Simulation summary

Crystal  Space group  Case  Functional  Remark  Result
a single Ta adatom on Ir(111) under 3% of biaxial tension  -  -  PBEsol  the same calculation in r2SCAN+rVV10 missed its lab check on metal adatoms  E_ads (vs. isolated atom, negative = bound) -9.285 eV
hafnon (HfSiO₄)  -  phosphorus–hydrogen complex (P(Si)–Hᵢ), charge -1, spin 1/2, about C1 symmetry, nucleus: O with 1 P at 1.73 Å and 2 Hf at 2.09 to 2.12 Å, 1.73 Å from the atom with the most spin  r2SCAN on HSE06 geometries  this charge is never the stable one; in a test radical the isotropic part was over 25% off the all-electron value  isotropic part of the ¹⁷O hyperfine tensor -76.8 MHz; anisotropic part b of the ¹⁷O hyperfine interaction (A∥ = a_iso + 2b) -12.9 MHz
cubic Y₂O₃  -  oxygen–yttrium divacancy (Vac(O)–Vac(Y)), charge -2, spin 1/2, on the Y site with 6 O at a mean 2.28 Å, about C1 symmetry, nucleus: O with 4 Y at 2.23 to 2.38 Å, 2.25 Å from the atom with the most spin  PBEsol on HSE06 geometries  the sign means little, as η is near 1  ¹⁷O NQCC -0.79 MHz
bond cleavage in HCOOH* to yield HCOO* and H* on Rh(111) with an acetylacetonate adlayer of 1.3 ligands nm⁻²  -  1.57 nm² cell, acac: acetylacetonate  RPBE//rev-vdW-DF2  -  activation energy from the adsorbed reactant 0.32 eV; Ea,rev (from separately adsorbed products) 0.77 eV
reaction Ni(CH2CHCH2)(Cp)* + H* → Ni(CH2CHCH2)* + CpH* on Ni/Si-terminated NiSi(111) precovered with 2.6 H per nm²  -  A = 1.16 nm²  RPBE//rev-vdW-DF2  the layer rearranges into a higher form than its reference, and a lower one may exist; DFT didn't follow the whole path  transition-state energy relative to the separately adsorbed reactants 0.92 eV
bare monoclinic HfO₂(-111)  -  reaction Ta(NMe2)5 → Ta(NMe2)4* + NMe2* (dissociative adsorption), surface supercell of 1.31 nm²  r2SCAN+rVV10  -  product-state bond length of the newly formed Ta–O bond 1.98 Å; product-state bond length of the newly formed N–Hf bond 2.10 Å
Ge-doped Zn₂SnO₄ (P₄₁₂₂), 12.5% Ge_Zn, 3.1×10²¹ cm⁻³  -  neutral dopant in a periodic supercell, site coordinated by 4 O, undoped r2SCAN lattice parameters, site symmetry 2, without SOC  HSE06 on r2SCAN geometries  not checked against measurements; another form is close in energy, and other methods may prefer it; the conduction band edge is ill-defined  doping-induced shift of the lowest level of the split conduction band edge -1.861 eV; CB-edge spectral weight in the lowest split level 51 %; dopant-induced shift of the second-lowest CBM sublevel 0.991 eV; spectral weight of the second-lowest level of the split conduction band edge 46 %
hexagonal La2O3  P-3m1  vanadium (V, which isn't a vacancy) on La's site, charge +1, spin 1/2, about Cs symmetry, nucleus: La with 7 O at 2.37 to 2.72 Å, 3.97 Å from the atom with the most spin, mean of 2 alike  HSE06  hardly checked against measurements for such a metal; the isotropic part lacks core polarization  smallest-magnitude principal value of the ¹³⁹La hyperfine tensor -2.17 MHz; middle eigenvalue of the ¹³⁹La hyperfine interaction tensor (ordered by absolute value) -2.58 MHz; eigenvalue of the ¹³⁹La hyperfine interaction tensor with the largest absolute value -3.14 MHz